First-principles data

harmonic transition-state theory on r2SCAN+rVV10//rev-vdW-DF2 run on CH3N* → CH3* + N* on Si-terminated HfSi(210) (b < c < a) (remark: the same calculation in rev-vdW-DF2 missed its lab check on barriers) finished: log10(kf/s⁻¹) at 200 °C = -4.7, log10(kf/s⁻¹) at 300 °C = -1.5, log10(kf/s⁻¹) at 400 °C = 0.7, log10 of the backward rate constant in site⁻¹ s⁻¹ at 300 °C and unit coverages = 0.0
r2SCAN+rVV10 run on β-ZrF4(-111) surface, top Zr atom (originally bonded to 6 F) carrying 4 acac (the surface has 4 F fewer), 1.80 nm² surface cell (remark: a state may be metastable) finished: Bader net atomic charge (NAC) of Zr = 2.80 e, overall QTAIM (Bader) charge of the ligands = -2.39 e, outward displacement Δz of the zirconium atom = 1.64 Å, shortest bond length between the Zr atom and the surface = 2.17 Å, number of bonds anchoring the zirconium atom to the surface that remain = 2
PBEsol on rescaled r2SCAN geometries run on Ru (P63/mmc), free-standing [10-10] nanowire (d = 0.94 nm), 24-atom repeat unit (remark: functionals differ widely on its moments) finished: highest atom-resolved magnetic moment = 0.00 μ_B
transition-state theory with Eckart tunneling on r2SCAN-D4//ωB97X-D3(BJ) run on gas-phase reaction CH3CH2SH + Si(OCH3)(OSiH3)3 → Si(OH)(OSiH3)3 + CH3CH2SCH3, second reactant: a molecular model of a methoxy group; surface modeled: silica (remark: not checked against measurements) finished: log10 of the bimolecular rate constant in cm³/(molecule·s) at 100 °C (high-pressure limit) = -50.7, log10 of the bimolecular rate constant in cm³/(molecule·s) at 200 °C (high-pressure limit) = -43.4, log10 of the bimolecular rate constant in cm³/(molecule·s) at 300 °C (high-pressure limit) = -38.6, log10 of the bimolecular rate constant in cm³/(molecule·s) at 400 °C (high-pressure limit) = -35.2
B2GP-PLYP-D3(BJ)//ωB97X-D3(BJ) run on gas-phase dissociation PCl2(NHMe) → PCl(NHMe) + Cl (remark: not checked against measurements) finished: bond dissociation energy at 0 K = 3.44 eV
DFT-PBEsol run on Cu (Fm-3m), Pt migration by the vacancy mechanism, path: the lowest for long-range travel, on Cu's site, paired with a vacancy of Cu (remark: this method missed its lab check) finished: ΔP_min, lowest principal value of the transition-state elastic dipole tensor less the orientational average of the ground-state one (P > 0 for expansion) = -3.5 eV, middle principal value of the elastic dipole difference between the transition state and the orientational average of the ground state, positive for expansion = -0.1 eV, largest eigenvalue of ΔPij = Pij(saddle) − ⟨Pij(ground state)⟩ averaged over orientations (positive for lattice expansion) = 5.8 eV
DFT-PBEsol run on AlCo (Pm-3m), unsupported 0.8-nm-thick nanosheet with (110) faces, made, 4 atomic planes, ordered array of 8.9 H adatoms per nm² on the upper surface finished: Fermi-level DOS normalized per conductor atom = 0.686 states/(eV atom)
DFT (r2SCAN) run on AlRu (Pm-3m), bound He–vacancy pair, with the vacancy on the Al site,, He coordination: 7 Al + 7 Ru, one Ru atom shifted from Ru site to Al site (remark: not checked against measurements; the lone vacancy reconstructs, with one Ru atom moved from its own site to a site of Al) finished: interstitial He–vacancy binding energy without zero-point correction (positive = attractive) = 2.99 eV, interstitial He–vacancy binding energy including zero-point energy (positive = attractive) = 3.00 eV
binary-encounter-Bethe (BEB) theory on Hartree-Fock orbitals with an ωB97M-V threshold run on gaseous FeCl(CO)4, name: tetracarbonylchloroiron (remark: not checked against measurements; Hartree-Fock's electronic state may differ from DFT's) finished: σ_ion (total, electron impact, 70 eV) = 14.7 Å², σ_ion (total, electron impact, 100 eV) = 15.2 Å², σ_ion (total, electron impact, 200 eV) = 13.3 Å², σ_ion (total, electron impact, 500 eV) = 8.49 Å², σ_ion (total, electron impact, 1000 eV) = 5.34 Å²
LAK on r2SCAN geometries run on low-density non-crystalline InGaZnO4 (mass density 5.53 g/cm³), O atom (bonded to 1 In, 1 Ga and 1 Zn; 3.97 Å from the defect) at an O vacancy (charge 0; the missing O was bonded to 3 In and 1 Ga; nearest metals In at 2.2 Å, Ga at 2.2 Å, In at 2.4 Å, In at 2.8 Å and In at 3.0 Å) (remark: such values missed their lab check; a learned potential made the glass) finished: oxygen-17 quadrupolar coupling C_Q = 4.23 MHz
r2SCAN+rVV10 run on free-standing ZrO2 slab (parent phase: monoclinic P21/c, orientation: (111), cation layers: 2), 4 H2O adsorbed on each surface per 49 Å² cell (remark: not checked against measurements) finished: σ_surf along the 7.33 Å cell vector (tension-positive convention) = 1.31 N/m, tension-positive surface stress at right angles to the cell's 7.33 Å side = -0.37 N/m, abs. shear surface stress (along the 7.33 Å cell axis) = 0.35 N/m
DFT (r2SCAN) run on Si (Fd-3m), ordered alloy with Ge on 1 of 32 Si sites, neutral Si31Ge cell of symmetry I-43m, in tension along [111], other stresses relaxed finished: energy relative to the unstrained structure at 1% tensile strain = 1.2 meV/atom, energy relative to the unstrained structure at 2.5% tensile strain = 7.4 meV/atom, energy relative to the unstrained structure at 5% tensile strain = 28.8 meV/atom, energy relative to the unstrained structure at 7.5% tensile strain = 62.7 meV/atom, energy relative to the unstrained structure at 10% tensile strain = 107.4 meV/atom, energy relative to the unstrained structure at 12.5% tensile strain = 160.9 meV/atom
ωB97M-V/SMD//B3LYP-D4 run on HF2⁻-mediated Si–N bond breaking in the SiF3-NHSi(OH)3 cluster model of silicon nitride in water, 3 additional explicit water molecules, 1 M etchant, associative mechanism (remark: this method missed its lab check; the vibrations don't confirm a saddle) finished: G(TS1) − G(separated reactants) for Si–F bond formation with H transfer at 25 °C = 19.2 kJ/mol
PBEsol + Boltzmann transport with a constant mean free path run on ZnLi2Si (P63/mmc), DFT-r2SCAN optimised crystal structure (remark: the same calculation in r2SCAN missed its lab check; so anisotropic that a polycrystal's value can lie far from the mean) finished: apparent charge-carrier density from the modulus of the mean Hall constant at 295 K = 1.05 ×10²² cm⁻³, μH/λ at 295 K (mean free path λ in nm) = 1.53 cm2/V·s
r2SCAN+rVV10 + SOC run on 1T-HfSe2 (monolayer, free-standing), defect: Bi adatom (remark: depends on the cell's size; such values missed their lab check) finished: acceptor level (0/-) above Ev = 1.23 eV, acceptor level (0/-) below Ec = -0.44 eV, Fermi-level position of the 0/-1 charge-state transition, with the vacuum level as zero = -4.49 eV
rev-vdW-DF2 run on elementary step SiBr2Cl2* + * → SiBrCl2* + Br* on Mo5Si3(110) with Si termination (remark: this method missed its lab check; DFT didn't follow the whole path) finished: activation barrier relative to the adsorbed reactant = 0.31 eV, saddle-point energy with respect to the gaseous reactant = -0.16 eV
harmonic transition-state theory on RPBE//rev-vdW-DF2 run on the reaction CH3O* → CH3* + O* on Si-terminated CoSi2(111) finished: log10(kf/s⁻¹) at 200 °C = -6.8, log10(kf/s⁻¹) at 300 °C = -3.4, log10(kf/s⁻¹) at 400 °C = -1.0, log10 of the backward rate constant in site⁻¹ s⁻¹ at 300 °C and unit coverages = -5.5
LAK on r2SCAN geometries run on 3C-SiC (F-43m) with As on 0.926% of the Si sites (4.5×10²⁰ cm⁻³), periodic array of neutral dopants, at the undoped r2SCAN lattice, no spin-orbit coupling (remark: not checked against measurements) finished: band velocity renormalization v/v_undoped at the Fermi surface (corrected for Brillouin-zone folding) = 1, unfolded spectral weight at the Fermi level = 99 %, As character of the band at the Fermi surface = 1.7 %, replaced-atom character of the undoped band at the Fermi surface = 0.7 %
r2SCAN-D4//ωB97X-D3(BJ) run on gaseous Ta(SH), name: (sulfanyl)tantalum (remark: not checked against measurements; a ground state's spin is unsure) finished: vertical ionization energy = 7.08 eV, adiabatic ionisation potential (AIP) = 7.05 eV, vertical electron affinity EA_v = 0.86 eV, adiabatic electron affinity = 0.92 eV
r2SCAN+rVV10 run on disordered RuO2 on Ru(0001) with an OH density of 3.8 nm⁻² (ruthenium native-oxide model), acetylacetone (enol) adsorbed, 1.57 nm² supercell (remark: one patch of a glass that a learned potential made) finished: shortest distance from the molecule's O to the surface's Ru = 2.21 Å, shortest distance from the molecule's H to the surface's O = 2.09 Å, shortest distance from the molecule's O to the surface's H = 2.24 Å, sum of the Bader net atomic charges over the adsorbed molecule = 0.15 e
r2SCAN+rVV10 run on polar orthorhombic ZrO2 whose cation sites are 6.25% La and 6.25% Gd, with 3.12% of the O sites vacant to compensate, zero stress, one Zr28La2Gd2O62 special quasirandom structure (SQS) (remark: the polar phase is strongly distorted) finished: cell volume per cation = 34.96 Å3, mean displacement of the anions along the polar axis from the cubic fluorite positions = 0.205 Å
r2SCAN-D4//PBE0-D3(BJ) run on the gas-phase reaction Hf(NMe2)4 → Hf(NMe2)3 + NMe2 (remark: not checked against measurements) finished: reaction enthalpy for bond cleavage at 298 K = 362.5 kJ/mol
DLPNO-CCSD(T)/CBS//B3LYP-D4 plus ωB97M-V/SMD solvation run on aqueous Si-O scission with HF as the etching species (Si(OSiH3)(OH)2-OH cluster for SiO2), 3 additional explicit water molecules, 1 M etchant, associative mechanism (remark: this method missed its lab check) finished: complexation free energy at 25 °C (reactant complex minus separated reactants) = 21.7 kJ/mol, ΔG_TS1 vs. isolated reactants (Si–F bond making plus 2 H transfers, T = 25 °C) = 65.7 kJ/mol, Gibbs free energy of the first intermediate (adduct) relative to the separated reactants at 25 °C = 48.6 kJ/mol, relative Gibbs energy of TS2 (hydrogen transfer, 25 °C, separated reactants as zero) = 53.2 kJ/mol, second-intermediate free energy referenced to the free reactants (adduct, 25 °C) = 19.0 kJ/mol, free energy of adduct intermediate IM3 with respect to the isolated reactants at 25 °C = 20.8 kJ/mol
vdW-DF2 run on adsorbed Mo(CO)6 on bare Ni(111), molecular adsorption, coverage 1.20 nm⁻² (remark: the same calculation in r2SCAN+rVV10 missed its lab check; at best metastable, as a reacted form is lower in r2SCAN+rVV10) finished: adsorption energy (negative if bound) = -0.53 eV
ωB97M-V//ωB97X-D3(BJ) run on dissociative electron capture by gaseous MoOBr to give MoBr + O⁻ (remark: not checked against measurements; unsure, as CCSD(T) disagrees) finished: minimum energy thermochemically required for the reaction at 0 K = 4.52 eV
PBE0-D3(BJ)//ωB97X-D3(BJ) run on gas-phase dissociative ionization e⁻ + ZrF4(PMe3) → ZrF4⁺ + PMe3 + 2 e⁻ (remark: not checked against measurements) finished: minimum energy thermochemically required for the reaction at 0 K = 14.53 eV
ωB97M-V//ωB97X-D3(BJ) run on gaseous MoO(NH2)2, name: diamidooxomolybdenum (remark: a ground state's spin is unsure) finished: change in cation energy upon geometry optimization from the neutral structure = -0.08 eV, anion energy change on optimisation from the neutral molecule's geometry = -0.74 eV
HSE06-D3(BJ)//r2SCAN+rVV10 run on (101)-oriented α-cristobalite SiO2 with single ≡Si–OH groups at a surface concentration of 4.9 nm⁻², reaction O-H* + MoCl5 → O-MoCl4* + HCl, 1.63 nm² supercell (remark: not checked against measurements) finished: reaction energy with the products still adsorbed, referenced to the separated reactants = -1.10 eV, net reaction energy with reactants and products at infinite separation = -0.75 eV, byproduct desorption energy, E_des = 0.35 eV
PBEsol ΔSCF on r2SCAN+rVV10 geometries run on bare α-Al2O3(0001), C atom (bonded to H, C and S; C-C 1.36 Å, C-S 1.71 Å) of intact adsorbed thiophene, coverage 0.73 per nm² (remark: not checked against measurements) finished: core-level C 1s binding-energy shift (relative to C bonded to H, C and S in gaseous thiophene) = -0.01 eV
optB88-vdW//r2SCAN+rVV10 run on clean (110) surface of molybdenum, reaction MoOCl4 → MoOCl3* + Cl* at a full inhibitor layer of acetic acid (bound by AcOH → C2H3O* + O* + ½ H2; 3.9 per nm²), less one molecule per cell,, 1.54 nm² supercell (remark: not checked against measurements) finished: reaction energy with the products still adsorbed, referenced to the separated reactants = -3.60 eV
r2SCAN with semicore states run on amorphous indium gallium zinc oxide with an atomic ratio of In:Ga:Zn = 2:2:1, O atom (bonded to 3 In at 2.04 to 2.07 Å), pristine, quenched model 2 (remark: such values missed their lab check; a learned potential made the glass) finished: oxygen-17 quadrupolar coupling C_Q = 3.95 MHz
rev-vdW-DF2 run on atomic P on the Al-terminated γ-TiAl(110) surface, indices of the four-atom cell, 1.5 P atoms/nm², most stable site finished: maximum host-atom displacement Δr_max = 0.21 Å, energy penalty for host lattice deformation = 0.18 eV